Computed values

| Compound | Case | Functional | Remark | Estimated outward kinetic energy of the ejected F3Si after a recoil of 4.419 eV [eV] |
|---|---|---|---|---|
| fluorine-modified silicon (100) (starting surface: clean, p(2×2) asymmetric dimers, amount added: 16.9 atoms/nm²) | recoil ejection of F from the surface, F knocked outward at 0° to the surface normal, no atom higher, 1 F-Si bond to the substrate, 1.18 nm² supercell at 0 K | r2SCAN molecular dynamics | not checked against measurements; may be off, as the trajectory didn't conserve energy well | 0.06 |